Computed values

trigonal U3CS2 (space group P-3m1) / r²SCAN / energy given off on taking up solid Fe: 0.00 eV per atom / mass that the first step takes up as Fe: 0.0 %
MoReOs (space group Ama2) / r²SCAN / energy given off on taking up solid Fe: 0.00 eV per atom / mass that the first step takes up as Fe: 0.0 %
MoCoB (space group Pnma) / r²SCAN / energy given off on taking up solid Fe: 0.44 eV per atom / mass that the first step takes up as Fe: 16.9 %
cubic U3ZrN4 (space group Pm-3m) / r²SCAN / energy given off on taking up solid Fe: 0.00 eV per atom / mass that the first step takes up as Fe: 0.0 %
rhombohedral UAs (space group R-3m) / r²SCAN / energy given off on taking up solid Fe: 0.00 eV per atom / mass that the first step takes up as Fe: 0.0 %